First-principles data

| crystal | space group | system | functional | remark | result |
|---|---|---|---|---|---|
| zinc silicate | I-42d | Ag(Si), substitution level 1/8 | LDA | - | M_tot per cell 3 μ_B; largest single-site spin moment (m_max) 0.773 μ_B |
| Ce2Si7(110) surface | Cmmm | slab thickness = 22.8 Å | HSE06 | - | electron work function 4.31 eV |
| Sc6Ru5Ge | Immm | (001) surface, 20.2 Å film | optPBE-vdW | - | calculated band gap 0.00 eV |
| Y5ScNi2Zn4 | C2/m | - | HSE06 | - | formation energy -0.38 eV atom⁻¹ |
| AgSn5Sb4(100) surface | I4/mmm | slab thickness = 6.0 Å | r2SCAN | - | electron work function 4.31 eV |
| Sc4SnSe3 | Cmmm | - | PET-MAD-S 1.6 (machine-learned potential) | - | volume 21.8 Å3/atom |
| MnNi2Zn(100) surface | I4/mmm | slab thickness = 5.6 Å | PBEsol | - | electron work function 4.59 eV |
| PuPt | Cmcm | neutral Pu vacancy, 24-atom cell | HSE06 | - | density of states within about 0.4 eV of the Fermi energy 0.476 states/eV per atom; DOS spin polarization near EF 22.45 %; M_tot per cell 57.99 μ_B; largest single-site spin moment (m_max) 4.811 μ_B |
| Ta2NbVS10 | Pm | - | r2SCAN+D3(BJ)+SOC | - | mixing enthalpy with respect to Pm Nb3VS10 and Pm Ta3VS10 -1.073 meV/atom |
| KRb5Au2Br4 | C2/m | - | MACE-MPA-0 (machine-learned potential) | - | volume 41.6 Å3/atom |
| Ti2TaRu3 | Cmmm | - | r2SCAN | - | density of states within about 0.2 eV of the Fermi energy 0.572 states/eV per atom |
| Ta2NbVN4 | P-6m2 | (11-20) surface, 5.8 Å film | LDA | doubtful: it includes the strain energy of another functional's geometry | surface energy σ 3.57 J/m^2 |